{"formula": "nickel metasilicate", "sg": "#148", "xc": "PBEsol+DMFT", "largest lasting moment of a d shell in the paramagnet [μB]": 1.884, "largest instantaneous moment of a d shell [μB]": 1.914}
{"formula": "NbHf2N", "sg": "#65", "xc": "PBEsol+DMFT", "largest lasting moment of a d shell in the paramagnet [μB]": 0.119, "largest instantaneous moment of a d shell [μB]": 1.726, "mass enhancement of the quasiparticles": 1.060}